First-principles data

With rev-vdW-DF2, we obtain for CHCHCHCHC adsorbed on RuAl(110) exposing both Al and Ru atoms a q_ads (Bader) of -1.27 e, a Δφ on adsorption at 1.01 nm² per adsorbate of -0.46 eV and a maximum harmonic vibrational wavenumber of the adsorbate of 3072 cm-1.

Calculations on an O atom (bonded to 1 In and 2 Ga; 2.75 Å from the defect) at an O vacancy holding one H (charge -1; as H on metal; the missing O was bonded to 1 In, 1 Ga and 1 Zn; nearest metals Ga at 1.7 Å, In at 2.0 Å, Zn at 2.2 Å, Ga at 3.2 Å and Ga at 3.7 Å) in amorphous In-Ga-Zn oxide (In:Ga:Zn = 1:4:1) with r2SCAN meta-GGA (remark: such values missed their lab check; a learned potential made the glass; metals trap two of the electrons, and in HSE06 such forms are almost never as stable as charge +1) yield a ¹⁷O QCC (C_Q) of 5.97 MHz and a quadrupolar asymmetry parameter ηQ of 0.06.

With PBEsol on r2SCAN geometries, we obtain for La substituting for Ru in amorphous Ru72B28 (sample mean, one value per site) (remark: not checked against measurements; a learned potential made the glass) a substitution energy with bulk La and bulk Ru as reference states of 1.21 eV.

With r2SCAN+rVV10, we obtain for an isolated Re adatom on Pd(111) (remark: this method missed its lab check on metal adatoms; functionals disagree on its spin; the slab's magnetism may be an artefact) an Eb of the adatom relative to the free atom (negative = bound) of -4.273 eV.

Calculations on Ir_Rh in Rh(110) (site depth 1.2 Å) with RPBE on rescaled rev-vdW-DF2 geometries (remark: the same calculation in rev-vdW-DF2 missed its lab check on pure metals) yield a substitutional formation energy E_form (Ir supplied by solid iridium, Rh removed to solid rhodium) of -0.11 eV and an energy of the impurity at this site relative to the same kind of site 5.2 Å deep (negative means more stable here) of -0.05 eV.

With HSE06 hybrid DFT, we obtain for a complex of yttrium at the titanium position and yttrium at the titanium position in anatase titanium(IV) oxide (charge -1, spin 1/2, about C1 symmetry, nucleus: O with 2 Ti at 2.05 to 2.25 Å and 1 Y at 2.37 Å, with the most spin) an isotropic part of the ¹⁷O hyperfine tensor of -47.5 MHz, a ¹⁷O dipolar hyperfine coupling T (A∥ = a_iso + 2T) of -131 MHz, a quadrupolar coupling constant χ of oxygen-17 of -14.9 MHz, an electric field gradient asymmetry parameter of 0.29, a site spin magnetisation (Voronoi-cell integration) of 0.903 electrons and an integrated s spin density inside the atomic PAW sphere of 0.013 electrons.

Calculations on Co on Al's site in α-Al2O3 in R-3c (charge -2, spin 1, about C3 symmetry, nucleus: Al with 6 O at 1.77 to 2.02 Å, 3.18 Å from the atom with the most spin, mean of 3 alike) with DD-PBE0 on HSE06 geometries (remark: the isotropic part lacks core polarization) yield an isotropic ²⁷Al HFCC of -0.66 MHz and a ²⁷Al anisotropic hyperfine constant b (A∥ = a + 2b) of 0.62 MHz.

Calculations on a C atom (bonded to 3 H and C; C-C 1.51 Å; one of 3 alike) of intact adsorbed Hf(OEt)4 on bare Mo(110) (coverage 0.65 per nm²) with PBEsol ΔSCF on r2SCAN+rVV10 geometries (remark: not checked against measurements; a charge-transfer final state, so the main line may lie higher) yield a core-level C 1s binding-energy shift (relative to C bonded to 3 H and C in gaseous Hf(OEt)4, after adding the adsorbate-free surface's work function) of -0.33 eV.

Calculations on gaseous NbO2Br (name: bromodioxoniobium) with G0W0@ωB97X-D3(BJ)//ωB97X-D3(BJ) (remark: not checked against measurements) yield a binding energy of occupied level 7 counted down from the HOMO, degenerate levels counted once of 13.7 eV, a binding energy of occupied level 8 counted down from the HOMO, degenerate levels counted once of 14.1 eV, a binding energy of occupied level 9 counted down from the HOMO, degenerate levels counted once of 23.8 eV and a binding energy of occupied level 10 counted down from the HOMO, degenerate levels counted once of 27.7 eV.

Calculations on a complex of tungsten at the hafnium position and hydrogen at an interstitial site in m-hafnium(IV) oxide (total spin moment of 2 μB in the +1 charge state and 1 μB in the 0 charge state, with a metastable structure in the +1 charge state) with DD-r2SCAN (remark: one vibration describes it poorly; such values missed their lab check) yield a S (q = +1, from the q = 0 geometry) of 30, an effective mode energy in charge state +1, one-dimensional +1/0 configuration coordinate of 104 meV, a S (q = 0, from the q = +1 geometry) of 28 and an effective mode energy in charge state 0, one-dimensional +1/0 configuration coordinate of 89 meV.

With r2SCAN+rVV10, we obtain for a gain peak (mostly the umbrella of CH3 bonded to three Ru) in the infrared difference spectrum (after less before, reacting groups only, field normal to the surface, 20 cm-1 line width) of the step SiMe3* → SiMe2* + Me* (earlier: SiMe3(NMe2) dissociates at its bond to NMe2) on bare ruthenium (0001) substrate (1.0 nm² per periodic cell) (remark: not checked against measurements; the product may have lower forms) an increase in infrared intensity per cell (equivalent single line of the same height) of 8.5 km/mol.

With ωB97X-D3(BJ), we obtain for the formation of RhH(SH)Cl(PF3) from RhCl(PF3) and H2S by gas-phase oxidative addition a Hirshfeld charge on Rh in the product of 0.31 e.

Calculations on the reaction CpH* → (Cp)* + H* on Si-terminated HfSi(210) (axes b < c < a) with RPBE//rev-vdW-DF2 (remark: the saddle is mainly another motion than the bond's breaking) yield an activation energy (Ea) relative to the adsorbed reactant state of 0.22 eV and a transition-state level on the energy profile, with the gas-phase reactant as zero of 0.31 eV.

Calculations on adsorbed CH3N(CH2)CH3 on the Al-terminated ZrAl3(110) slab in the D0₂₃ structure with rev-vdW-DF2 yield a q_ads (Bader) of -0.83 e, a Δφ on adsorption at 1.47 nm² per adsorbate of -0.57 eV and a maximum harmonic vibrational wavenumber of the adsorbate of 3027 cm-1.

Calculations on a Ga atom (in C2H5Ga; bonded to C, and to 4 O of the surface) of the adsorbed product of the step O-H* + O-GaEt2* → (O)2GaEt* + C2H6 (earlier: GaEt3 binds at O-H and loses Et as C2H6) on hydroxylated rutile SnO2(110), with 4.7 terminal OH and 4.7 bridging OH per nm² (coverage 0.78 per nm²) with r2SCAN ΔSCF on r2SCAN+rVV10 geometries (remark: its lab check passed, but had no case like this; its calibration, in a metal, may not carry over; the product may have lower forms) yield an EB(Ga 2p3/2) (adsorbate-free surface E_vac = 0, calibrated to one experimental line) of 1123.02 eV.

Calculations on Li_i in amorphous Ta40W35Si25 (inserted into the largest voids, then relaxed, average over sites) with PBEsol on r2SCAN geometries (remark: the same calculation in r2SCAN missed its lab check; a learned potential made the glass; other atoms move most in some hops; the glass settled further at some sites; single hops understate the barrier to diffusion) yield a lowest single-hop migration barrier of 1.12 eV and an E_sol at the saddle point of the easiest hop, referenced to bulk Li of 1.91 eV.